Calculated properties

Task: estimate the r2SCAN+rVV10 result for monolayer MoS2 with 2.9 × 10¹⁴ cm⁻² of adsorbed hydrogen (1.40 nm² supercell) (remark: a rebuilt layer, which a real surface needn't reach).
Answer: q_Mo from Bader analysis before modification, averaged over surface Mo that will bond to 2 added H 1.33 e, post-modification mean Bader charge of surface Mo bound to 2 added H 1.34 e, mean interatomic distance, prior to modification, along the Mo–S back bonds that stay intact, for surface Mo binding 2 added H 2.403 Å and dbb(Mo–S), mean over intact back bonds, after modification, surface Mo bonded to 2 added H 2.401 Å

Q: What does r2SCAN+rVV10 give for initially bare HfN(100), after adsorbing 9.8 F per nm² (0.81 nm² cell) (remark: a rebuilt layer, which a real surface needn't reach; r2SCAN+rVV10's magnetism here may be an artefact)?
A: The average Bader charge before modification on lifted surface Hf bonded to 5 added F is 2.04 e and the average Bader atomic charge after the modification, for lifted surface Hf bonded to 5 of the added F is 2.83 e.

Task: estimate the r2SCAN+rVV10 result for initially bare ZrN(100), after adsorbing 4.8 F per nm² (0.84 nm² cell).
Answer: q_Zr from Bader analysis before modification, averaged over surface Zr that will bond to 1 added F 1.99 e, post-modification mean Bader charge of surface Zr bound to 1 added F 2.35 e, mean interatomic distance, prior to modification, along the Zr–N back bonds that stay intact, for surface Zr binding 1 added F 2.268 Å and dbb(Zr–N), mean over intact back bonds, after modification, surface Zr bonded to 1 added F 2.325 Å

Q: What does r2SCAN+rVV10 give for fluorinated anatase TiO2(001) with 4.7 terminal F per nm², after replacement of 0.8 O per nm² by 2 F each (1.28 nm² supercell) (remark: a rebuilt layer, which a real surface needn't reach)?
A: The q_Ti from Bader analysis before modification, averaged over surface Ti that will bond to 1 added F is 2.32 e, the post-modification mean Bader charge of surface Ti bound to 1 added F is 2.40 e, the mean interatomic distance, prior to modification, along the Ti–O back bonds that stay intact, for surface Ti binding 1 added F is 1.905 Å and the dbb(Ti–O), mean over intact back bonds, after modification, surface Ti bonded to 1 added F is 1.951 Å.

Task: estimate the r2SCAN+rVV10 result for β-Si3N4(0001) (6.0 NH2 nm⁻², 6.0 NH nm⁻²) covered with 5.3 nm⁻² of adsorbed HF (1.50 nm² supercell).
Answer: q_Si from Bader analysis before modification, averaged over surface Si that will bond to 1 added F 3.22 e, post-modification mean Bader charge of surface Si bound to 1 added F 3.27 e, mean interatomic distance, prior to modification, along the Si–N back bonds that stay intact, for surface Si binding 1 added F 1.723 Å and dbb(Si–N), mean over intact back bonds, after modification, surface Si bonded to 1 added F 1.707 Å

Task: estimate the r2SCAN+rVV10 result for S-substituted amorphous InGaZnO4 (7.7 O/nm² replaced, initially bare surface) (1.16 nm² supercell) (remark: a rebuilt layer, which a real surface needn't reach; one patch of a glass that a learned potential made; the slab may be too thin).
Answer: average Bader charge before modification on lifted surface Ga bonded to 2 added S 1.89 e, average Bader atomic charge after the modification, for lifted surface Ga bonded to 2 of the added S 1.44 e, d_avg of uncleaved gallium–oxygen back bonds before the surface is modified (surface Ga subsequently raised and coordinated by 2 added S) 1.923 Å and mean intact Ga–O back-bond length after modification for a raised surface Ga atom bound to 2 added S 1.789 Å

Q: What does r2SCAN+rVV10 give for (0001)-oriented AlN with OH (θ = 0.75) and H2O (θ = 0.25) preadsorbed on separate top Al atoms, plus HCl adsorbed at an areal density of 1.0 × 10¹⁴ cm⁻² (1.00 nm² supercell) (remark: a rebuilt layer, which a real surface needn't reach; the polar slab has an unscreened field; the starting surface has a lower form)?
A: The average Bader charge before modification on lifted surface Al bonded to 1 added Cl is 2.52 e and the average Bader atomic charge after the modification, for lifted surface Al bonded to 1 of the added Cl is 2.58 e.

Task: estimate the r2SCAN+rVV10 result for initially unpassivated InP(110) with oxygen adsorbed to an areal density of 4.1 atoms/nm² (1.47 nm² supercell) (remark: a rebuilt layer, which a real surface needn't reach).
Answer: q_P from Bader analysis before modification, averaged over surface P that will bond to 3 added O -0.82 e and post-modification mean Bader charge of surface P bound to 3 added O 2.94 e

Task: estimate the r2SCAN+rVV10 result for hydroxylated MgO(111), with 13.1 bridging OH per nm², after adsorbing 6.6 HCl per nm² (0.92 nm² cell) (remark: a rebuilt layer, which a real surface needn't reach).
Answer: average Bader charge before modification on lifted surface Mg bonded to 2 added Cl 1.75 e, average Bader atomic charge after the modification, for lifted surface Mg bonded to 2 of the added Cl 1.75 e, d_avg of uncleaved magnesium–oxygen back bonds before the surface is modified (surface Mg subsequently raised and coordinated by 2 added Cl) 2.015 Å and mean intact Mg–O back-bond length after modification for a raised surface Mg atom bound to 2 added Cl 1.986 Å

Q: What does r2SCAN+rVV10 give for fluorinated m-ZrO2(001) [7.5 bridging F nm⁻², 0.9 O nm⁻² → 2 F each] (1.07 nm² supercell) (remark: a rebuilt layer, which a real surface needn't reach)?
A: The q_Zr from Bader analysis before modification, averaged over surface Zr that will bond to 1 added F is 2.70 e, the post-modification mean Bader charge of surface Zr bound to 1 added F is 2.76 e, the average length of intact back bonds to F and O before modification, for surface Zr that bonds to 1 added F is 2.143 Å and the mean interatomic distance along the retained back-bonds between surface Zr bound to 1 newly introduced F and its F and O neighbours, following modification is 2.139 Å.

Q: What does r2SCAN+rVV10 give for reconstructed SiO2 (α-cristobalite) (101) with NH2, after adsorbing 4.9 HF per nm² (1.63 nm² supercell) (remark: the surface is metastable, as it has a lower form)?
A: The q_N from Bader analysis before modification, averaged over surface N that will bond to 2 added H is -1.61 e and the post-modification mean Bader charge of surface N bound to 2 added H is -1.19 e.

Task: estimate the r2SCAN+rVV10 result for initially bare tetragonal SrTiO3(001), TiO2-ended, after replacing 7.4 O per nm² by 2 F each (1.21 nm² cell) (remark: a rebuilt layer, which a real surface needn't reach; the slab may be too thin).
Answer: q_Ti from Bader analysis before modification, averaged over surface Ti that will bond to 1 added F 2.34 e, post-modification mean Bader charge of surface Ti bound to 1 added F 2.34 e, mean interatomic distance, prior to modification, along the Ti–O back bonds that stay intact, for surface Ti binding 1 added F 1.949 Å and dbb(Ti–O), mean over intact back bonds, after modification, surface Ti bonded to 1 added F 1.929 Å

Task: estimate the r2SCAN+rVV10 result for Cl/Rh(111) with 12.1 Cl atoms nm⁻² adsorbed on the originally clean surface (0.75 nm² supercell) (remark: a rebuilt layer, which a real surface needn't reach; r2SCAN+rVV10's magnetism here may be an artefact).
Answer: q_Rh from Bader analysis before modification, averaged over surface Rh that will bond to 1 added Cl -0.05 e, post-modification mean Bader charge of surface Rh bound to 1 added Cl 0.18 e, mean interatomic distance, prior to modification, along the Rh–Rh back bonds that stay intact, for surface Rh binding 1 added Cl 2.668 Å and average length of the unbroken Rh–Rh back bonds after surface modification, for surface Rh atoms with 1 added Cl attached 2.667 Å

Q: What does r2SCAN+rVV10 give for F-covered (15.3 per nm²) rearranged C54-TiSi2(001), starting from the bare surface (1.57 nm² supercell) (remark: a rebuilt layer, which a real surface needn't reach)?
A: The average Bader charge before modification on lifted surface Si bonded to 5 added F is -0.66 e and the average Bader atomic charge after the modification, for lifted surface Si bonded to 5 of the added F is 3.40 e.

Task: estimate the r2SCAN+rVV10 result for OH-terminated Si(111) (one OH per top Si) with 2.6 OH per nm² replaced by F (1.15 nm² supercell).
Answer: q_Si from Bader analysis before modification, averaged over surface Si that will bond to 1 added F 0.87 e, post-modification mean Bader charge of surface Si bound to 1 added F 0.79 e, mean interatomic distance, prior to modification, along the Si–Si back bonds that stay intact, for surface Si binding 1 added F 2.351 Å and average length of the unbroken Si–Si back bonds after surface modification, for surface Si atoms with 1 added F attached 2.346 Å

Q: What does r2SCAN+rVV10 give for F/Ag(100) with 24.1 F atoms nm⁻² adsorbed on the originally clean surface (1.33 nm² supercell) (remark: a rebuilt layer, which a real surface needn't reach)?
A: The average Bader charge before modification on lifted surface Ag bonded to 3 added F is 0.00 e, the average Bader atomic charge after the modification, for lifted surface Ag bonded to 3 of the added F is 0.48 e, the avg. d(Ag–Ag) of intact backbonds before modification (lifted surface Ag bound to 3 added F) is 2.873 Å and the average length of the intact Ag–Ag back bonds after surface modification, for a lifted surface Ag bonded to 3 added F is 2.916 Å.

Q: What does r2SCAN+rVV10 give for amorphous Al2O3 with 2.7 oxygen atoms per nm² of its clean surface exchanged for bromine at 2 Br per O (1.11 nm² supercell) (remark: a rebuilt layer, which a real surface needn't reach; one patch of a glass that a learned potential made)?
A: The q_Al from Bader analysis before modification, averaged over surface Al that will bond to 1 added Br is 2.58 e, the post-modification mean Bader charge of surface Al bound to 1 added Br is 2.55 e, the mean interatomic distance, prior to modification, along the Al–O back bonds that stay intact, for surface Al binding 1 added Br is 1.797 Å and the dbb(Al–O), mean over intact back bonds, after modification, surface Al bonded to 1 added Br is 1.806 Å.

Q: What does r2SCAN+rVV10 give for the initially bare rutile GeO2(110) surface at HCl coverage of 1.9 nm⁻² (1.07 nm² supercell) (remark: sensitive to the slab's thickness)?
A: The q_O from Bader analysis before modification, averaged over surface O that will bond to 1 added H is -1.23 e, the post-modification mean Bader charge of surface O bound to 1 added H is -1.25 e, the mean interatomic distance, prior to modification, along the O–Ge back bonds that stay intact, for surface O binding 1 added H is 1.787 Å and the dbb(O–Ge), mean over intact back bonds, after modification, surface O bonded to 1 added H is 1.922 Å.

Q: What does r2SCAN+rVV10 give for initially bare GaN(10-10), after adsorbing 12.2 Cl per nm² (0.99 nm² cell) (remark: a rebuilt layer, which a real surface needn't reach)?
A: The average Bader charge before modification on lifted surface Ga bonded to 2 added Cl is 1.62 e, the average Bader atomic charge after the modification, for lifted surface Ga bonded to 2 of the added Cl is 1.67 e, the d_avg of uncleaved gallium–nitrogen back bonds before the surface is modified (surface Ga subsequently raised and coordinated by 2 added Cl) is 1.883 Å and the mean intact Ga–N back-bond length after modification for a raised surface Ga atom bound to 2 added Cl is 1.943 Å.

Task: estimate the r2SCAN+rVV10 result for Br/Pd(111) with 1.3 Br atoms nm⁻² adsorbed on the originally clean surface (0.79 nm² supercell) (remark: its electronic state is in doubt; r2SCAN+rVV10's magnetism here may be an artefact).
Answer: q_Pd from Bader analysis before modification, averaged over surface Pd that will bond to 1 added Br -0.04 e, post-modification mean Bader charge of surface Pd bound to 1 added Br 0.05 e, mean interatomic distance, prior to modification, along the Pd–Pd back bonds that stay intact, for surface Pd binding 1 added Br 2.754 Å and average length of the unbroken Pd–Pd back bonds after surface modification, for surface Pd atoms with 1 added Br attached 2.775 Å

Task: estimate the r2SCAN+rVV10 result for initially unpassivated In0.5Ga0.5As(110) with chlorine adsorbed to an areal density of 16.5 atoms/nm² (1.46 nm² supercell) (remark: a rebuilt layer, which a real surface needn't reach; the alloy is an ordered stand-in).
Answer: q_Ga from Bader analysis before modification, averaged over surface Ga that will bond to 1 added Cl 0.73 e, post-modification mean Bader charge of surface Ga bound to 1 added Cl 0.90 e, mean interatomic distance, prior to modification, along the Ga–As back bonds that stay intact, for surface Ga binding 1 added Cl 2.478 Å and dbb(Ga–As), mean over intact back bonds, after modification, surface Ga bonded to 1 added Cl 2.425 Å

Q: What does r2SCAN+rVV10 give for CoSi2(111) with an Si-Co-Si surface trilayer, originally bare, with an adsorbed N density of 16.4 atoms nm⁻² (1.10 nm² supercell) (remark: a rebuilt layer, which a real surface needn't reach; r2SCAN+rVV10's magnetism here may be an artefact)?
A: The q_Co from Bader analysis before modification, averaged over surface Co that will bond to 1 added N is -1.02 e, the post-modification mean Bader charge of surface Co bound to 1 added N is -0.43 e, the mean interatomic distance, prior to modification, along the Co–Si back bonds that stay intact, for surface Co binding 1 added N is 2.298 Å and the dbb(Co–Si), mean over intact back bonds, after modification, surface Co bonded to 1 added N is 2.291 Å.